When trigonal ordered Cd0.8Hg0.2S (space group P3m1) (ordered, space group P3m1, 10% unlike pairs) is calculated with PET-OMAD-S (machine-learned potential), the energy of formation is -0.54 eV per atom.
When monoclinic ordered Sc0.5In0.25Al0.25N (space group P2/m) (-1.5% (001) biaxial strain) is calculated with DFT-HSE06, the computed smallest direct gap is 2.618 eV.